First-principles data

DFT (r2SCAN) run on HfIn₃Pd₄ (space group No. 139) finished: ρ = 11.23 g cm⁻³, formation energy with respect to competing phases = 17 meV/atom, E_coh per atom = 4.40 eV per atom, Fermi-level density of states = 0.23 per eV per atom
DFT (r2SCAN) run on CrLiO₄Ti (space group No. 95) finished: ρ = 3.97 g cm⁻³, formation energy with respect to competing phases = -12 meV/atom, E_coh per atom = 5.84 eV per atom